Computed values

Within DFT (PBEsol), an isolated Ru atom adsorbed on W(110) covered by two pseudomorphic Cu overlayers (remark: the same calculation in r2SCAN+rVV10 missed its lab check on metal adatoms; the adatom is metastable, as it's lower once it enters or rearranges the surface; the adatom is partly embedded, or the surface buckles under it; functionals disagree on its spin; the added element's arrangement is assumed) is found to have an adsorption energy from the free atom (negative if bound) of -5.934 eV.

An O atom (bonded to 3 In and 1 Zn at 1.98 to 2.27 Å) in amorphous In-Zn-O with In:Zn = 1:1 (pristine structure from quench run 7) was studied in LAK on r2SCAN geometries (remark: such values missed their lab check; a learned potential made the glass), where its quadrupole coupling C_Q of ¹⁷O equals -2.40 MHz.

The Hf_In–Li_Zn pair in indium gallium zinc oxide (P2/m) (Ga and Zn ordered in rows, charge +1, spin 1/2, on the In site with 6 O at a mean 2.19 Å, about C1 symmetry, nucleus: Ga with 5 O at 1.86 to 2.11 Å, 1.97 Å from the atom with the most spin, the higher in isotropic coupling's size of 2 such) was studied in DD-PBE0 on HSE06 geometries, where its quadrupole coupling eQVzz/h of ⁶⁹Ga equals 22.2 MHz and its net spin on the atom (in its Voronoi cell) equals -0.010 electrons.

The reaction N-SiH2(NEt2)* + NH2 → N-SiH2(NH2)* + NEt2 (ligand's substitution by a radical; following N-H* + SiH2(NEt2)2 → N-SiH2(NEt2)* + HNEt2; the grafted Si is bonded to one NH of the surface) on β-Si3N4(0001) with 6.0 NH2 and 6.0 NH per nm² (1.50 nm² cell) was studied in HSE06-D3(BJ)//r2SCAN+rVV10 with a ωB97M-V cluster correction (remark: not checked against measurements), where its reaction energy (from the separated reactants to the separated products) equals -0.48 eV, its reaction energy (from the separated reactants to the adsorbed products, before desorption) equals -0.77 eV and its desorption energy of the gaseous product equals 0.29 eV.

The Mg_In–O_P pair in indium monophosphide (charge 0, C3v symmetry, local vibrational mode: the 2nd highest of 4, 2-fold degenerate, in a phonon gap) was studied in DFT (r2SCAN), where its share of the mode's kinetic energy (on the defect's O) equals 0.51, its share of the mode's kinetic energy (on a nearby P, the highest in share of 3 such) equals 0.04, its share of the mode's kinetic energy (on a nearby P, the 2nd highest in share of 3 such) equals 0.04, its share of the mode's kinetic energy (on a P 2.60 Å from the defect's Mg, the highest in share of 3 such) equals 0.03, its share of the mode's kinetic energy (on a nearby P, the 3rd highest in share of 3 such) equals 0.03 and its share of the mode's kinetic energy (on a P 2.60 Å from the defect's Mg, the 2nd highest in share of 3 such) equals 0.03.

the splitting of surface-bound MoO2Br2 into adsorbed MoOBr2 and one oxygen adatom on the silicon-terminated (112) face of tetragonal MoSi2 precovered with 7.3 hydrogen atoms per square nanometer (periodic surface cell of 1.24 square nanometres) was studied in optB88-vdW//rev-vdW-DF2 (remark: the same calculation in rev-vdW-DF2 missed its lab check on clean surfaces' barriers; the surface itself rearranges; the layer rearranges into a higher form than its reference, and a lower one may exist), where its activation barrier from the adsorbed reactant equals 0.62 eV, its energy of the transition state relative to the gas-phase reactant equals -2.30 eV and its energy of the transition state less that on the clean surface, both relative to the gas equals 0.44 eV.

an O vacancy holding one H in amorphous In-Hf oxide (In:Hf = 5:1) (site-averaged value) was studied in HSE06 + transition-state theory with r2SCAN prefactors (remark: a learned potential made the glass; not checked against measurements; in r2SCAN it would probably ionise first at some sites), where its log10 of the lowest-barrier hop's rate per second (charge +1, from H on metal to a hydroxyl, at 100 °C) equals -2.5, its log10 of the lowest-barrier hop's rate per second (charge +1, from H on metal to a hydroxyl, at 250 °C) equals 1.9 and its log10 of the lowest-barrier hop's rate per second (charge +1, from H on metal to a hydroxyl, at 400 °C) equals 4.4.

Within scalar-relativistic ωB97M-V, a single gas-phase pair of neutral Hf and Hg atoms (lowest state found, impact parameter b = 0, vs. Ecm) (remark: not checked against measurements) is found to have a distance of closest approach (at 1000 eV) of 0.772 Å and a distance of closest approach (at 3000 eV) of 0.585 Å.